Crystal	Space group	Case	Functional	Remark	Result
hafnium orthosilicate	I4_1/amd	zinc on the hafnium site (ZnHf), N↑ − N↓ equivalent to 0 μB at q = 0 and 1 μB at q = -1, higher-lying local minimum at q = -1	HSE06 + one-dimensional multiphonon theory	a lower electronic state was found; one charge is never the lowest (negative U); one vibration describes it poorly; other routes probably dominate; such values missed their lab check badly, and real capture can be far faster	direct multiphonon hole capture cross-section at 300 K, charge state -1 2.9e-19 cm²; direct multiphonon hole capture cross-section at 450 K, charge state -1 3.4e-17 cm²; direct multiphonon hole capture coefficient at 300 K for the defect in charge state -1 1.8e-12 cm³/s; Ea(σp) near 300 K, q = -1 before capture 0.37 eV
cubic diamond (carbon)	-	substitutional titanium (TiC), spin state with total moment 1 μB for defect charge +1 and 0 μB for defect charge 0	HISS + one-dimensional multiphonon theory with HSE06 coupling	such values missed their lab check badly, and real capture can be far faster	direct multiphonon hole capture cross-section at 300 K, charge state 0 2.3e-14 cm²